{"compound": "rock-salt AlN", "system": "(001) slab, 18.2 Å film", "method": "r2SCAN", "avg. NN distance r_NN [Å]": 2.011, "geometric slab thickness excluding atomic radii [Å]": 16.23, "shortest interatomic distance [Å]": 1.992}
{"compound": "MgAl2H8", "space_group": "P-3m1", "system": "sheet, 2 layers", "method": "PET-MAD-S 1.6+D3(BJ) (machine-learned potential)", "cleavage energy E_cl [J m-2]": 0.42}
{"compound": "TiNb2MoN4", "space_group": "P-6m2", "system": "Bi substituting for Mo, 1 in 4", "method": "r2SCAN", "electronic density of states near the Fermi level (within about 0.4 eV) [states/eV per atom]": 0.509}
{"compound": "rhombohedral BiFeO3", "system": "lead atom occupying a bismuth lattice site, 1 in 6", "method": "AM05", "remark": "doubtful: it includes the strain energy of another functional's geometry", "substitution energy E_sub [eV]": 0.44}
{"compound": "V2Mn", "space_group": "#164", "system": "(0001) slab, 5.2 Å film", "method": "PBE", "remark": "doubtful", "surface energy per unit area [J m-2]": 2.80}
{"compound": "GeSi4C", "space_group": "#44", "method": "PBE", "calculated bandgap [eV]": 0.00}
{"compound": "Sr4As2O", "space_group": "I4/mmm", "system": "Ca substituting for Sr (10-fold site), 1 in 20", "method": "PBEsol+D3(BJ)", "remark": "doubtful: it includes the strain energy of another functional's geometry", "substitution energy E_sub [eV]": 0.30}
{"compound": "W3Mo4", "space_group": "#160", "system": "chromium atom occupying a tungsten lattice site (next to 4 Mo and 4 W), 1 in 12", "method": "PBE", "electronic density of states near the Fermi level (within about 0.4 eV) [states/eV per atom]": 0.580}